r2SCAN gives cubic Ba2NiUO6 (#225) a crystallographic density Dx of 7.66 g/cm³, a decomposition energy (negative if stable) of -13 meV per atom and an atomisation energy per atom of 6.07 eV/atom.
r2SCAN predicts that orthorhombic Ti3Se4 (#35) has a crystallographic density Dx of 5.28 g/cm³, a decomposition energy (negative if stable) of 81 meV per atom, an atomisation energy per atom of 4.74 eV/atom and a density of states at the Fermi level of 0.12 per eV per atom.
r2SCAN gives tetragonal NaSr2 (#129) a crystallographic density Dx of 2.19 g/cm³, a decomposition energy (negative if stable) of 11 meV per atom, an atomisation energy per atom of 1.55 eV/atom and a density of states at the Fermi level of 0.75 per eV per atom.
r2SCAN+rVV10 gives orthorhombic MgGeN2 (Pna21) a crystallographic density Dx of 4.44 g/cm³, a decomposition energy (negative if stable) of -261 meV per atom and an atomisation energy per atom of 4.65 eV/atom. Experiment gives it a density of 4.41 g/cm³ (X-ray density, X-ray powder diffraction).
r2SCAN+rVV10 gives trigonal Ba(SH)2 (#164) a crystallographic density Dx of 2.75 g/cm³, a decomposition energy (negative if stable) of 71 meV per atom and an atomisation energy per atom of 3.67 eV/atom.
r2SCAN+rVV10 gives chalcopyrite CdSnP2 (#122) a crystallographic density Dx of 4.83 g/cm³, a decomposition energy (negative if stable) of -31 meV per atom and an atomisation energy per atom of 3.13 eV/atom. In experiments on it, the density is 4.853 g/cm³ (chalcopyrite, X-ray).
r2SCAN predicts that tetragonal Ti3Sb (#140) has a crystallographic density Dx of 6.05 g/cm³, a decomposition energy (negative if stable) of 78 meV per atom, an atomisation energy per atom of 4.52 eV/atom and a density of states at the Fermi level of 0.72 per eV per atom.
r2SCAN+rVV10 gives orthorhombic CuP4Se4I (#64) a crystallographic density Dx of 3.84 g/cm³, a decomposition energy (negative if stable) of -35 meV per atom and an atomisation energy per atom of 3.22 eV/atom.
r2SCAN predicts that rhombohedral Co4ZnSi3 (#146) has a crystallographic density Dx of 7.29 g/cm³, a decomposition energy (negative if stable) of 31 meV per atom, an atomisation energy per atom of 4.64 eV/atom and a density of states at the Fermi level of 0.21 per eV per atom.
r2SCAN gives rhombohedral Ti2V2C3 (#166) a crystallographic density Dx of 5.29 g/cm³, a decomposition energy (negative if stable) of 16 meV per atom, an atomisation energy per atom of 6.74 eV/atom and a density of states at the Fermi level of 0.27 per eV per atom.
r2SCAN gives C15 LaOs2 (Fd-3m) a crystallographic density Dx of 14.99 g/cm³, a decomposition energy (negative if stable) of 86 meV per atom, an atomisation energy per atom of 6.70 eV/atom and a density of states at the Fermi level of 1.07 per eV per atom.
r2SCAN predicts that monoclinic Mn2Be3B2 (#12) has a crystallographic density Dx of 4.69 g/cm³, a decomposition energy (negative if stable) of -9 meV per atom, an atomisation energy per atom of 4.62 eV/atom and a density of states at the Fermi level of 0.27 per eV per atom.
r2SCAN+rVV10 gives monoclinic LiAuSe2 (#12) a crystallographic density Dx of 6.93 g/cm³, a decomposition energy (negative if stable) of 28 meV per atom, an atomisation energy per atom of 3.26 eV/atom and a density of states at the Fermi level of 0.10 per eV per atom.
r2SCAN predicts that half-Heusler YPdBi (#216) has a crystallographic density Dx of 8.99 g/cm³, a decomposition energy (negative if stable) of -144 meV per atom and an atomisation energy per atom of 4.55 eV/atom.
r2SCAN gives pyrochlore Y2Hf2O7 a crystallographic density Dx of 7.51 g/cm³, a decomposition energy (negative if stable) of 33 meV per atom and an atomisation energy per atom of 7.56 eV/atom.
r2SCAN+rVV10 gives MgGeF6 (R-3) a crystallographic density Dx of 3.84 g/cm³, a decomposition energy (negative if stable) of -117 meV per atom and an atomisation energy per atom of 4.58 eV/atom.
r2SCAN predicts that Mg2BN2Br (C2/c) has a crystallographic density Dx of 3.00 g/cm³, a decomposition energy (negative if stable) of 6 meV per atom and an atomisation energy per atom of 4.69 eV/atom. As measured, Mg2BN2Br (monoclinic) has a density of 3.004 g/cm³ (powder, X-ray density).
r2SCAN+rVV10 gives rhombohedral AlSi6As (#160) a crystallographic density Dx of 2.68 g/cm³, a decomposition energy (negative if stable) of 163 meV per atom and an atomisation energy per atom of 4.45 eV/atom.
r2SCAN gives tetragonal GaTi8N4 (#87) a crystallographic density Dx of 5.20 g/cm³, a decomposition energy (negative if stable) of 49 meV per atom, an atomisation energy per atom of 5.96 eV/atom and a density of states at the Fermi level of 0.51 per eV per atom.
r2SCAN predicts that monoclinic Ba2SiTe4 (#11) has a crystallographic density Dx of 5.05 g/cm³, a decomposition energy (negative if stable) of -4 meV per atom and an atomisation energy per atom of 3.83 eV/atom. In experiments on it, the density is 5.2 g/cm³ (monoclinic, calculated from lattice parameters, X-ray).
r2SCAN+U predicts that cubic Ni2ZrO4 (#227) has a crystallographic density Dx of 5.70 g/cm³ and a decomposition energy (negative if stable) of 128 meV per atom.
HSE06 predicts that orthorhombic CdCr2SeS3 (#44) has a crystallographic density Dx of 4.60 g/cm³ and a decomposition energy (negative if stable) of 8 meV per atom.
r2SCAN+rVV10 gives orthorhombic Ti5In2Sb (#69) a crystallographic density Dx of 6.51 g/cm³, a decomposition energy (negative if stable) of 18 meV per atom, an atomisation energy per atom of 4.44 eV/atom and a density of states at the Fermi level of 0.51 per eV per atom.
r2SCAN+rVV10 predicts that Ba5Bi3O (I4/mcm) has a crystallographic density Dx of 6.40 g/cm³, a decomposition energy (negative if stable) of 4 meV per atom and an atomisation energy per atom of 3.99 eV/atom.
r2SCAN predicts that Bi3VO7 (P-1) has a crystallographic density Dx of 7.63 g/cm³, a decomposition energy (negative if stable) of -18 meV per atom and an atomisation energy per atom of 4.62 eV/atom.
r2SCAN+U predicts that monoclinic Ca2NiTeO6 (#14) has a crystallographic density Dx of 5.18 g/cm³ and a decomposition energy (negative if stable) of -15 meV per atom.
PBEsol gives cubic Co21Sn2B6 (#225) a crystallographic density Dx of 9.02 g/cm³, a decomposition energy (negative if stable) of 2 meV per atom and a density of states at the Fermi level of 1.20 per eV per atom.
r2SCAN predicts that rhombohedral ZrNb7 (#166) has a crystallographic density Dx of 8.29 g/cm³, a decomposition energy (negative if stable) of 46 meV per atom, an atomisation energy per atom of 6.29 eV/atom and a density of states at the Fermi level of 1.56 per eV per atom.
r2SCAN predicts that orthorhombic CaLaGe2 (#38) has a crystallographic density Dx of 5.21 g/cm³, a decomposition energy (negative if stable) of 44 meV per atom, an atomisation energy per atom of 4.27 eV/atom and a density of states at the Fermi level of 0.65 per eV per atom.
r2SCAN predicts that DyFe4Si2 (Pnnm) (no spin) has a crystallographic density Dx of 8.12 g/cm³ and a density of states at the Fermi level of 1.435 per eV per atom.
r2SCAN predicts that cubic CaLa12Ni6 (#204) has a crystallographic density Dx of 6.07 g/cm³, a decomposition energy (negative if stable) of 22 meV per atom, an atomisation energy per atom of 4.24 eV/atom and a density of states at the Fermi level of 1.33 per eV per atom.
r2SCAN predicts that rock-salt CaS (Fm-3m) has a crystallographic density Dx of 2.59 g/cm³ and an atomisation energy per atom of 4.98 eV/atom. Measurements on it find a density of 2.56 g/cm³ (296.75 K) and a cohesive energy of 222 kcal/mol, or 4.81 eV per atom.